{"compound": "V4O9Br", "space_group": "P1", "system": "distant dopant pair", "method": "PBEsol", "calculated largest Eg near the Fermi energy [eV]": 1.658, "calculated energy gap between occupied and unoccupied states [eV]": 0.024}
{"compound": "Zr2TiGe2", "space_group": "P4/mbm", "system": "(101) surface, 11.6 Å film", "method": "LDA", "remark": "doubtful: it includes the strain energy of another functional's geometry", "γ_surf [J/m²]": 2.31}
{"compound": "LaAu2ZnGa", "space_group": "I-4m2", "system": "substitutional Ni impurity at the Au site (NiAu), 1 of 10 replaced", "method": "PBEsol", "mean density of states in a window of roughly ±0.4 eV centred on EF [states/eV per atom]": 0.612}
{"compound": "MnRu2Sb", "space_group": "Fm-3m", "system": "substitutional Co impurity at the Mn site (CoMn), 1 of 8 replaced", "method": "r²SCAN", "lattice parameter a [Å]": 6.196, "⟨d⟩ from the doped site to its 8 NNs [Å]": 2.671, "relative change in volume per atom [%]": -0.456}
{"compound": "CuWS4", "space_group": "C2/c", "method": "rev-vdW-DF2", "enthalpy of formation [eV/atom]": -0.34}
{"compound": "Zr2N2Te", "space_group": "P6_3/mmc", "system": "substitutional As impurity at the Te site (AsTe), 1 of 6 replaced", "method": "PET-MAD-S 1.6 (machine-learned potential)", "substitution energy E_sub [eV]": 0.68}
{"compound": "MgTi5", "space_group": "P-6m2", "system": "(11-20)-oriented surface, 5.8-Å-thick slab", "method": "r2SCAN+rVV10", "mean density of states in a window of roughly ±0.2 eV centred on EF [states/eV per atom]": 1.111}
{"compound": "BaSrTaNbO6", "space_group": "F-43m", "method": "mBEEF", "remark": "doubtful: the cell and its end members may not have kept one structure", "mixing energy relative to Ba2TaNbO6 and Sr2TaNbO6 in the Fm-3m structure [meV per atom]": 3.605}
{"compound": "Be2HgZnTe2Se2", "space_group": "Cm", "method": "PBEsol", "remark": "doubtful: the gap is so narrow that the bands may be inverted", "electron band mass [mₑ]": 0.10}
{"compound": "antifluorite Mg2Ge", "space_group": "Fm-3m", "method": "HISS", "calculated largest Eg near the Fermi energy [eV]": 0.684, "calculated energy gap between occupied and unoccupied states [eV]": 0.684, "experiment": "band gap 0.54 eV (antifluorite, 298 K)"}
{"compound": "Pd2NiAu", "space_group": "P4/mmm", "method": "PBEsol", "bulk modulus K [GPa]": 197}
{"compound": "Mg3Y2Co2", "space_group": "Cmmm", "method": "r²SCAN", "mean density of states in a window of roughly ±0.2 eV centred on EF [states/eV per atom]": 0.621}
{"compound": "Ni2Zn3Ge", "space_group": "Fd-3m", "system": "substitutional Mn impurity at the Ni site (MnNi), 1 of 8 replaced", "method": "HSE06", "mean density of states in a window of roughly ±0.4 eV centred on EF [states/eV per atom]": 0.214, "spin polarisation in the vicinity of the Fermi level [%]": -0.85, "net μ_spin per cell [Bohr magnetons]": 4.086, "highest spin magnetic moment among all atomic sites [Bohr magnetons]": 3.933}
{"compound": "SrRuP2O8", "space_group": "C2/m", "system": "substitutional N impurity at the O site (NO) (site 1 of 3), N doping level: 3.12%", "method": "r²SCAN", "lattice parameter a [Å]": 7.953, "unit-cell parameter b [Å]": 5.232, "lattice parameter c [Å]": 7.432, "mean separation between the doped site and its nearest neighbour (NN) [Å]": 1.667, "relative change in volume per atom [%]": 0.200}
{"compound": "Ag7HgAl4", "space_group": "C2/m", "system": "distant dopant pair", "method": "r2SCAN+D4", "mean density of states in a window of roughly ±0.4 eV centred on EF [states/eV per atom]": 0.239}
{"compound": "PtAl4Ga", "space_group": "P4/mmm", "method": "optB86b-vdW", "calculated energy band gap [eV]": 0.00}
{"compound": "MnFe2Ni2", "space_group": "P4/mmm", "method": "MEAM (force field)", "remark": "doubtful: it relaxed to a cell whose proportions differ from the given one's by over 8%", "isotropic shear modulus μ (Hill approximation) [GPa]": 59.69, "Young's modulus E in the Hill approximation [GPa]": 160.2, "elastic stiffness coefficient c11 [GPa]": 293.6, "elastic stiffness coefficient c12 [GPa]": 85.01, "elastic stiffness coefficient c13 [GPa]": 125.7, "elastic stiffness coefficient c33 [GPa]": 255.2}
{"compound": "La2Ir4GeAs3", "space_group": "P-4m2", "system": "Ga substituting for Ge, 1 in 4", "method": "HISS", "mean density of states in a window of roughly ±0.4 eV centred on EF [states/eV per atom]": 0.332}
{"compound": "GeGaSbSe", "space_group": "P3m1", "system": "free-standing 2D crystal, layer number N = 1", "method": "HSE12", "VBM depth below vacuum [eV]": 5.29}
{"compound": "NbNi4Al5", "space_group": "P4/mmm", "system": "(1 0 1)-oriented surface, 8.4-Å-thick slab", "method": "MS0", "mean density of states in a window of roughly ±0.2 eV centred on EF [states/eV per atom]": 0.553}
{"compound": "Au4Cu2Li3", "space_group": "C2/m", "method": "HSE06", "cell volume per atom [A^3/atom]": 15.0}
{"compound": "Cs3K2AuAs2", "system": "(11-20) surface slab, thickness ≈ 9 Å, indices referred to the ordered cell, In substituted for the outermost Au", "method": "r²SCAN", "remark": "doubtful: the gap is so narrow that the bands may be crossed or inverted", "calculated minimum vertical band gap [eV]": 0.063}
{"compound": "Sc5Sb4Te", "space_group": "I4/m", "method": "PET-OMat-S (machine-learned potential)", "enthalpy of formation [eV/atom]": -0.99}
{"compound": "Ti2Ta", "space_group": "P6/mmm", "method": "PET-MAD-S 1.6 (machine-learned potential)", "cell volume per atom [A^3/atom]": 17.4}